Computed values

Compound	Space group	Case	Method	Remark	Result
Cs2MoOCl5	I4mm	(100) surface, 14.3 Å film	DFT-HSE06	-	average distance from each atom to its closest neighbor 2.501 Å; vertical distance between the film's topmost and bottommost nuclei 14.23 Å; shortest interatomic distance d_min 1.660 Å
RuScBa₂O₆	Fm-3m, No. 225	neutral native scandium interstitial, vs. pure elements, 30 atoms/cell	DFT-HSE06	not the ground state; doubtful: it includes the strain energy of another functional's geometry	E_form -2.01 eV
CaIrO3	P6322	Rh substituting for Ir, 1 in 6	DFT (LDA)	-	density of states within about 0.4 eV of the Fermi energy 0.437 states/eV per atom
Al₂ZnNi₃	P4/mmm, No. 123	-	MACE-MPA-0 (machine-learned potential)	-	bulk modulus B_0 156 GPa
CdI2-type SiS2	P-3m1	W substituting for Si, 1 in 24	rVV10	-	calculated electronic gap between occupied and empty levels 0.267 eV
Zn₂AgAu₂Ca	P-3m1, No. 164	(11-20) facet, 8.9 Å thin film	HSE12s	doubtful	density of states within about 0.2 eV of the Fermi energy 0.374 states/eV per atom
NiPd₂Co₇	P3m1, No. 156	copper dopant on a cobalt site (site 4 of 7), 14.3% Cu doping	DFT-PBEsol	-	unit-cell edge length a 2.552 Å; cell length c 20.40 Å; average nearest-neighbor distance at the 12-coordinate dopant site 2.569 Å; relative change in mean atomic volume 0.762 %
Nb₄InC₂Bi	P-6m2, No. 187	(11-20) facet, 4.9 Å thin film	DFT-HSE06	-	calculated VBM–CBM gap 0.00 eV